First-principles data

The Y–F complex (YAl–FO) in alpha-Al2O3 [R-3c, no. 167] (charge 0, spin 1/2, about C1 symmetry, nucleus: O with 3 Al at 1.77 to 1.91 Å and 1 Y at 2.22 Å, 2.22 Å from the atom with the most spin) was studied in r2SCAN on HSE06 geometries (remark: this charge is never the stable one; in a test radical the isotropic part was over 25% off the all-electron value), where its isotropic part of the ¹⁷O hyperfine tensor equals -61.4 MHz and its anisotropic ¹⁷O hyperfine coupling constant b (A∥ = a + 2b) equals -7.92 MHz.